Calculated properties

RPBE-D3//r2SCAN+rVV10 gives SiH2(NEt2)2 adsorbed on 4H-SiC(0001), with one H on each top Si atom (not dissociated, surface concentration 0.64E14 cm-2) (remark: not checked against measurements) a binding energy to the surface (negative if bound) of -0.52 eV.

PBEsol on HSE06 geometries gives the As–Zn complex (As_N–Zn_Ga) in wurtzite GaN (space group P6_3mc, No. 186) (charge 0, spin 1/2, about Cs symmetry, nucleus: N with 3 Ga at 1.92 to 1.93 Å and 1 Zn at 1.96 Å, 3.27 Å from the atom with the most spin) a ¹⁴N isotropic hyperfine coupling constant of 4.85 MHz, a ¹⁴N anisotropic hyperfine constant b (A∥ = a + 2b) of 3.51 MHz, a CQ(¹⁴N) of -0.67 MHz and a Voronoi atomic spin population ρ of 0.068 electrons.

all-electron r2SCAN ΔSCF on r2SCAN+rVV10 geometries predicts that a Cl atom (bonded to P; one of 3 alike) of gaseous phosphorus trichloride (PCl3) (isolated-molecule calculation) has a ΔBE(Cl 2p3/2) vs. Cl bonded to H in HCl(g) of -0.97 eV.

r2SCAN gives an O atom (bonded to 1 In and 2 Ga; 3.85 Å from the defect) at interstitial H (charge -1; as a hydroxyl; nearest metals Ga at 2.4 Å, In at 2.6 Å, Ga at 2.7 Å, Ga at 2.8 Å and Ga at 3.1 Å) in amorphous In-Ga mixed oxide with a molar In-to-Ga ratio of 1:2 (remark: not checked against measurements; a learned potential made the glass; metals trap two of the electrons, and in HSE06 such forms are almost never as stable as charge +1; includes a lasting rearrangement of the glass; without the cell's charged background, about 0.2 eV higher per unit of positive charge; with the core hole its sign may differ) an O 1s BE shift (initial state only) vs. mean O BE of the defect-free film of 0.04 eV and a defect-induced initial-state shift in the O 1s binding energy of the same atom of 0.36 eV.

PBEsol gives N on O's site in monoclinic HfO2 (space group P21/c) (threefold O site, charge +4, 1 unpaired electron, N relaxed off the site, like an interstitial beside a vacancy) a N–Hf distance for the 2nd nearest Hf atom among the neighbors of N and of its initial site of 2.52 angstrom, a N–Hf stretching force constant for the 2nd nearest Hf atom among the neighbors of N and of its initial site of 0.6 eV/Å², a 3rd shortest N–O distance, counting neighbors of N and of its unrelaxed position of 2.54 angstrom, a N–O stretching force constant for the 3rd nearest O among the neighbors of N and of its initial site of 1.6 eV/Å², a 3rd shortest N–Hf distance, counting neighbors of N and of its unrelaxed position of 2.76 angstrom and a N–Hf stretching force constant for the 3rd nearest Hf among the neighbors of N and of its initial site of 3.0 eV/Å².

PBEsol predicts that a single adatom of W on Cu(100) with one quarter of its top-layer sites taken by Ti (remark: the adatom is metastable, as it's lower once it enters or rearranges the surface; the added element's arrangement is assumed) has an energy change for site exchange with a surface atom of -1.050 eV.

rev-vdW-DF2 gives an ordered monolayer of the sulfonic acid C12H26O3S (R-SO3H → RSO3* + H*, R = dodecyl, H* on a surface anion) on bare tetragonal SrTiO3(001), SrO-ended (surface density 4.95 molecules per nm², 3 in each cell) (remark: this kind of calculation missed its lab check) a SAM thickness (uncoated surface's top atom to molecules' top atom, H atoms excluded) of 16.4 angstrom.

HSE06+D3(BJ)//r2SCAN+rVV10 predicts that the Mn_2 cluster on a 1T-PtSe2 monolayer (lowest-energy structure found, unreacted with the surface) (remark: the same calculation in r2SCAN+rVV10 missed its lab check; rests on an intact structure that is metastable against reacting with the surface; the flat form isn't level) has an Eb/n relative to isolated adatoms (positive = attractive) of 0.38 eV and an E_detach (one atom to an isolated adatom) of 0.75 eV.

HSE06 gives the Ga–In complex (Ga_Si–In_Si) in diamond cubic Si (total magnetic moment 0 μB for q = 0 and 1 μB for q = -1) a (−/0) CTL above the VBM of 0.66 eV and a (−/0) CTL below the CBM of 0.48 eV.

PBEsol on rescaled r2SCAN geometries gives a freestanding 0.68-nm-thick (112)-oriented thin film of NbAs (space group I4_1md, No. 109) (thickness: 6 atomic layers, termination: asymmetric (Nb on top), adsorbate: O (ordered, top side only), coverage: 3.2 atoms/nm²) (remark: functionals differ widely on its moments) a highest atom-resolved magnetic moment of 0.00 μ_B.

r2SCAN+rVV10 gives a tetragonal P4mm KNbO3(001) slab between two Rh-terminated RhAl(001) contacts held at the same potential (16 cation planes thick, ending in NbO2 below and KO above, CsCl-type RhAl strained to fit the film, abrupt single-domain model, polarized toward the top interface, reached by spontaneous reversal from the opposite polarity) (remark: the same calculation in HSE06 missed its lab check; the electrode is strained by up to 5.6%; sensitive to the k-mesh; carriers spilled into the film in r2SCAN+rVV10, so barriers and fields reflect a pinned band edge, not the interface) a Φn (P pointing away from the interface) of 0.01 eV, an n-type SBH (polarization into the interface) of -0.20 eV, a p-type SBH (polarization away from the interface) of 1.97 eV and a Φp (P pointing toward the interface) of 2.18 eV.

r2SCAN+rVV10 gives a free-standing (-111) slab of monoclinic (P21/c) Hf0.5Zr0.5O2 with 6 cation layers (alternating Hf and Zr planes, bare slab, 2 Sm replacing Hf plus 1 O vacancy per 44 Å² in-plane cell, dopants in the topmost cation layer) (remark: not checked against measurements) a mean Sm ECoN of 5.45, a mean Sm–ligand bond length of 2.301 angstrom, a ⟨q_Bader⟩ of Sm of 2.12 e, a smallest samarium–samarium spacing of 3.55 angstrom, a minimum distance between Sm and the oxygen vacancy of 2.06 angstrom and a mean change in the vectors of bonds distant from the dopant sites of 0.01 angstrom.

r2SCAN+rVV10 predicts that the reaction Al-O + NH3 → Al-NH2 + H-O of one molecule with one Al-O bond in amorphous Al2SiO5 network (bond with min. ETS among those tested) (remark: barely checked against measurements; a learned potential made the glass; probably about 0.2 eV too low, to judge by coupled cluster on molecules; the search is unsure in glasses with a metal; the attacked bond doesn't fully break; includes the molecule's move from another atom, where it may react more easily) has an activation energy relative to the molecule's lowest-energy state next to the bond of 1.41 eV.

RPBE ΔSCF on r2SCAN+rVV10 geometries gives a B atom (in B2H5; bonded to 4 H and B) of the adsorbed product of the step B2H6 → H* + B2H5* (B2H6 dissociates at its B-H bond) on bare Al(111) slab (θ = 0.91 nm⁻²) (remark: not checked against measurements; the product may have lower forms) a vacuum-referenced B 1s binding-energy shift (work function of the adsorbate-free surface added) vs. gas-phase B2H6 (B bonded to 4 H and B) of -3.36 eV.

rev-vdW-DF2 predicts that an ordered monolayer of the carboxylic acid C19H38O2 (R-COOH → RCOO* + ½ H2, R = octadecyl) on bare CoSi2(111), ending in a Si-Co-Si trilayer (surface density 5.47 molecules per nm², 2 in each cell) (remark: this kind of calculation missed its lab check; such changes were mostly too negative) has a Φ_coated − Φ_uncoated of -1.68 eV.

r2SCAN with HSE06 band edges predicts that substitutional Ir on the Zn site (Ir_Zn) in ordered Mg0.125Zn0.875Se (space group F-43m, No. 216) (ordered-alloy cell, site 4b, Se coordination number 4, mean interatomic distance to these Se atoms 2.47 Å) has a ZPL (e⁻ capture at q = +1) of 1.66 eV, a relaxation energy for electron capture in charge state +1 of 0.22 eV, an average vibrational quantum for electron capture by a centre of charge +1 of 24 meV, a lower limit of the Huang-Rhys parameter for electron capture at q = +1 of 9.1, a classical barrier height Eb for radiationless electron capture at defect charge +1 of 2.30 eV and a spectral width of the emission at T = 300 K (e⁻ capture, initial q = +1) of 0.26 eV.

r2SCAN on r2SCAN+rVV10 geometries predicts that one Xe atom in amorphous Si28B24N54C8H10 cell representing SiBCN with 8 at.% H (at one cell's bottleneck, in a ring of 5 Si, 4 B, 1 C and 8 N atoms, centred 1.65 Å from the nearest atom of the undisturbed glass, closest contact Xe to H 2.00 Å) (remark: not checked against measurements; the glass is a bond-switching model) has an activation energy of permeability (peak of the lowest-barrier path across the glass, gas-phase reference) of 2.34 eV and a diffusion energy barrier ΔE_diff (top of the easiest pathway through the glass, with the lowest-energy site as zero) of 2.12 eV.

r2SCAN+rVV10 gives ZB ZnO containing aluminum dopants on 8.33% of cation sites and compensating cation vacancies at a site fraction of 4.17% (σ = 0, single SQS configuration, Zn42Al4O48) a cell volume normalized per cation site of 23.04 Å3.

LDA gives layered hexagonal (held flat) GaN with Zn on 25% of the cation sites and Ge on 25% of the cation sites (stress-free, one quasi-random Ga24Zn12Ge12N48 cell) (remark: not checked against measurements) an a-axis length of 3.280 angstrom and a lattice constant c of 4.691 angstrom.

r2SCAN predicts that vacancy-mediated Fe diffusion in Ru2Al3 (space group I4/mmm, No. 139) (Al-site substitutional–vacancy pair, vacancy also on the Al site) (remark: not checked against measurements) has a solute–vacancy binding energy (positive = attractive) of 0.07 eV.

B2GP-PLYP-D3(BJ)//ωB97X-D3(BJ) gives the gas-phase ion-pair formation e⁻ + HfMe(NMe2)2 → HfMe(NMe2)⁻ + NMe2⁺ (rearranged) + e⁻ (remark: not checked against measurements) an Eth (thermochemical, 0 K) of 9.53 eV.

BEEF-vdW on rev-vdW-DF2 geometries gives an ordered monolayer of the thiol C4H10S (R-SH → RS* + H*, R = butyl, H* on a surface anion) on unfunctionalized MgO(100) (surface density 3.79 molecules per nm², 1 in each cell) (remark: not checked against measurements; protons moved, so the layer isn't quite the equation's product) a grafting energy per molecule from the vapour onto the ungrafted surface (favourable when negative) of -0.56 eV.

rev-vdW-DF2 predicts that MoO2Br2 adsorbed on Si-terminated Mo3Si(110) precovered with 5.9 I per nm² (1.35 nm² cell) (remark: this method missed its lab check on clean surfaces; the layer rearranges into a higher form than its reference, and a lower one may exist) has a ΔE_ads (negative for stable adsorption) of -0.71 eV.

rev-vdW-DF2 predicts that decomposition of adsorbed Al(CH3)3 to adsorbed Al(CH3)2 and adsorbed CH3 on Mo(321) with 6.3 preadsorbed Br atoms per nm² (surface cell area 1.11 nm²) has a d(Al–C) at the transition state for the bond being cleaved of 2.60 angstrom, a ν‡ (magnitude of the imaginary frequency, fixed slab) of 46 cm^-1, a Bader charge on the adsorbate in the transition state (net) of -0.16 e and a zero-point energy contribution to the forward activation barrier of -0.01 eV.

r2SCAN+rVV10 predicts that Ca-doped polar orthorhombic HfO2 (Pca2₁) with Ca on 6.25% of cation sites and charge-compensating vacancies on 3.12% of O sites ((001) film, biaxial strain ε = 0%, one Hf30Ca2O62 quasirandom cell, lowest-lying unconstrained +P to −P path found, 32 f.u.) (remark: not checked against measurements; the path passes a structure below both polar states) has a polarization switching barrier of 31.0 meV per formula unit.

PBEsol ΔSCF on r2SCAN+rVV10 geometries gives an O atom (bonded to W; one of 2 alike) of intact adsorbed WO2Cl2 on SiO2(101) (α-cristobalite, single SiOH: 4.9 nm⁻²) (θ = 0.61 nm⁻²) (remark: not checked against measurements) a ΔBE(O 1s) vs. O bonded to W in WO2Cl2(g) of -0.89 eV.

r2SCAN+rVV10 gives an individual Co adatom on Ir(111) at +1.5% (tensile) in-plane biaxial strain a shortest adatom–Ir bond length at the global-minimum site of 2.43 angstrom, a Δz from the clean surface's topmost atom, at the most stable binding site of 1.79 angstrom, a Bader charge at the preferred adsorption site of 0.48 e, an absolute value of the Hirshfeld-projected spin moment on the adatom, most stable site of 2.27 μ_B and a ΔE_hcp-fcc of -0.062 eV.

r2SCAN+rVV10 predicts that the band of the N-H stretch of hydrogen-bonded NH2 bonded to Hf and Si (one mode per cell) at the reacting site after the step N-HfCl2(NH2)* + NH3 → N-HfCl(NH2)2* + HCl (earlier: HfCl4 binds at N-H and loses Cl as HCl, then NH3 replaces the grafted group's Cl with NH2, releasing HCl) on β-Si3N4(0001) surface terminated with 6.0 NH2 and 6.0 NH per nm² (cell area 1.5 nm²) (remark: such values missed their lab check in r2SCAN+rVV10; the product may have lower forms) has a vibrational frequency in the harmonic approximation of 3172 cm^-1 and a harmonic frequency with H replaced by D of 2306 cm^-1.

PBEsol on r2SCAN+rVV10 geometries predicts that TiO2 (anatase, 16 f.u.) with Bi on 1 of the Ti sites and 1 H in interstitial positions (minimum-energy configuration among those sampled, fully optimized, Pm symmetry, axes as in undistorted anatase, ordered a ≤ b) (remark: this method missed its lab check) has an a-axis high-frequency permittivity ε∞ of 6.72, an ε∞ (E ∥ b) of 6.56 and a high-frequency dielectric constant along c of 6.13.

r2SCAN predicts that the Zr–Zr complex (Zr_Sc–Zr_Sc) in bixbyite Sc2O3 (q = -2, 6-fold coordinated Sc site, host Sc–O bond lengths 2.08–2.16 Å) (remark: such values missed their lab check) has an O 1s initial-state CLS (binding-energy scale, perfect-crystal reference) of one atom at a distance of 1.4 Å from the defect centre of -0.01 eV, an O 1s initial-state CLS (binding-energy scale, perfect-crystal reference) of one atom at a distance of 2.6 Å from the defect centre of -0.29 eV, an initial-state O 1s core-level binding energy shift relative to the pristine crystal, averaged over 2 atoms at 2.8 Å from the defect center (lower value of 2 inequivalent site types at that distance) of -0.28 eV, an O 1s BE shift vs. defect-free bulk in the initial-state approximation (single atom 2.8 Å from the defect centre, higher-valued of 2 environments at this distance) of -0.20 eV, an initial-state O 1s BE shift vs. the perfect crystal (avg. of 2 atoms, 2.9 Å from defect center) of -0.37 eV and an O 1s initial-state CLS (binding-energy scale, perfect-crystal reference) of one atom at a distance of 3.2 Å from the defect centre of -0.31 eV.

HSE06 predicts that the Al–Ga complex (Al_Ge–Ga_Ge) in rutile GeO2 (charge -1, spin 1/2, about Cs symmetry, nucleus: Al with 6 O at 1.84 to 1.98 Å, part of the defect, 1.98 Å from the atom with the most spin) has a ²⁷Al quadrupolar coupling constant of -4.29 MHz, an electric field gradient asymmetry parameter of 0.65, a Voronoi atomic spin population ρ of -0.007 electrons, an atomic s spin population ρs (PAW sphere) of -0.002 electrons, a p-orbital spin population in the atom's PAW sphere of -0.004 electrons and an atomic d spin population ρd (PAW sphere) of -0.002 electrons.

PBE0-D3(BJ)//ωB97X-D3(BJ) gives the reactant complex of the gas-phase protolysis SiH(N(CH3)2)(OH)2 + H2O → Si(N(CH3)2)(OH)3 + H2 (in the singlet electronic state) (remark: not checked against measurements) an enthalpy minus the summed enthalpies of the isolated reactants, all at 298 K of -30.7 kJ mol⁻¹.